orthorhombic Hf₂Zr₄FeSn₂ [Amm2] | rVV10 | DOS within ~0.2 eV of EF: 1.074 states/eV per atom
orthorhombic Cu₄Al₃ [Immm] | HISS | DOS within ~0.2 eV of EF: 0.137 states/eV per atom
orthorhombic Rh₇Pt [Fmm2] | PBEsol | DOS within ~0.2 eV of EF: 1.687 states/eV per atom
tetragonal RuTi₃Al₄ [P4/mmm] | HSE06 | DOS within ~0.2 eV of EF: 0.438 states/eV per atom | Hill-averaged shear modulus GH: 74.93 GPa | modulus of elasticity (Hill average): 190.9 GPa | single-crystal elastic constant C11: 223.9 GPa | single-crystal elastic constant C12: 97.35 GPa | single-crystal elastic constant C13: 116.6 GPa
tetragonal FePt₆Ni [P4/mmm], +2% biaxial strain in the (001) plane | WC | DOS within ~0.2 eV of EF: 1.148 states/eV per atom | spin polarization near the Fermi level: -23.21 % | maximum atom-resolved spin moment: 3.197 μB
monoclinic Mo₅Fe [C2/m] | PBEsol | DOS within ~0.2 eV of EF: 0.823 states/eV per atom | spin polarization near the Fermi level: 24.65 % | maximum atom-resolved spin moment: 2.113 μB
hexagonal Y₃RuSn₃Ge₂ [P6̄2m] | PBEsol | DOS within ~0.2 eV of EF: 0.539 states/eV per atom
tetragonal TaCo₄Al₅ [P4/mmm], +1% biaxial strain in the (001) plane | HSE06 | DOS within ~0.2 eV of EF: 0.282 states/eV per atom | ΔE vs. the undeformed cell: 2.660 meV per atom | avg. in-plane stress (+ = tension): 3.555 GPa